DFT results

Compound; Symmetry; Functional; Remark; Result
Na2SrPbBr6; No. 146; DFT (PBEsol); -; "arithmetic mean of the Voigt and Reuss shear moduli 6.34 GPa; VRH Young's modulus 17.14 GPa; c11 27.49 GPa; c12 16.31 GPa; c13 15.59 GPa"
Ag2HgSiSe4; Pmn21; MACE-MPA-0 (machine-learned potential); -; "arithmetic mean of the Voigt and Reuss shear moduli 12.07 GPa; VRH Young's modulus 33.06 GPa; Poisson's ratio from the Hill-averaged bulk and shear moduli 0.370; longitudinal sound velocity vl (polycrystalline) 3.152 km s⁻¹; speed of sound (shear waves, polycrystal) 1.434 km s⁻¹; Debye characteristic temperature from elastic data 160.7 K"
Cd2Mg2HgZnS6; No. 8; SevenNet-0 (machine-learned potential); -; "arithmetic mean of the Voigt and Reuss shear moduli 18.39 GPa; VRH Young's modulus 49.50 GPa; ω_max(Γ) of the simulation cell 331.0 cm^-1; ΔE_mix vs. Cm Cd2Hg3ZnS6 and Cm Cd2Mg3ZnS6 1.079 meV/atom; Poisson's ratio from the Hill-averaged bulk and shear moduli 0.346; longitudinal sound velocity vl (polycrystalline) 4.322 km s⁻¹"
Hf2N2S; No. 164; DFT (PBEsol); -; "arithmetic mean of the Voigt and Reuss shear moduli 88.40 GPa; VRH Young's modulus 228.1 GPa; c11 311.3 GPa; c12 161.8 GPa; c13 104.2 GPa"
SrAgZnGa; No. 160; PET-OMat-S (machine-learned potential); -; "arithmetic mean of the Voigt and Reuss shear moduli 17.78 GPa; VRH Young's modulus 46.38 GPa; c11 86.33 GPa; c12 37.62 GPa; c13 14.93 GPa; c33 60.64 GPa"
ordered CsMn2Se1.5S0.5; No. 38; SevenNet-l3i5 (machine-learned potential); "not the ground state; doubtful: it relaxed to a cell whose proportions differ from the given one's by over 8%"; "arithmetic mean of the Voigt and Reuss shear moduli 13.84 GPa; VRH Young's modulus 34.61 GPa; Poisson's ratio from the Hill-averaged bulk and shear moduli 0.251; longitudinal sound velocity vl (polycrystalline) 2.866 km s⁻¹; speed of sound (shear waves, polycrystal) 1.653 km s⁻¹; Debye characteristic temperature from elastic data 187.5 K"
Y2PdAg; No. 225; MACE-MPA-0 (machine-learned potential); -; "arithmetic mean of the Voigt and Reuss shear moduli 28.60 GPa; VRH Young's modulus 75.69 GPa; c11 110.2 GPa; c12 51.87 GPa; c44 28.25 GPa; Poisson's ratio from the Hill-averaged bulk and shear moduli 0.323"
Cd2Mg4SOTe4; No. 5; SevenNet-0+D3(BJ) (machine-learned potential); -; "arithmetic mean of the Voigt and Reuss shear moduli 11.02 GPa; VRH Young's modulus 30.56 GPa; Poisson's ratio from the Hill-averaged bulk and shear moduli 0.386; longitudinal sound velocity vl (polycrystalline) 3.670 km s⁻¹; speed of sound (shear waves, polycrystal) 1.582 km s⁻¹; Debye characteristic temperature from elastic data 175.9 K"